{"compound": "AcLiMgPt2", "space_group": "I-4m2", "method": "r2SCAN", "colour CIELAB (L*)": 76, "colour CIELAB (a*)": 0.00, "colour CIELAB (b*)": 6, "colour CIELAB (C*)": 6}
{"compound": "Ba2CaBiO5", "space_group": "Cmc21", "method": "r2SCAN", "colour CIELAB (L*)": 41, "colour CIELAB (a*)": -3, "colour CIELAB (b*)": -3, "colour CIELAB (C*)": 4}
{"compound": "Al2Pd6Ti", "space_group": "C2/m", "method": "r2SCAN", "colour CIELAB (L*)": 83, "colour CIELAB (a*)": -1, "colour CIELAB (b*)": 7, "colour CIELAB (C*)": 7}
{"compound": "C5Hf6", "space_group": "C2/m", "method": "r2SCAN", "colour CIELAB (L*)": 72, "colour CIELAB (a*)": -1, "colour CIELAB (b*)": 0.00, "colour CIELAB (C*)": 1}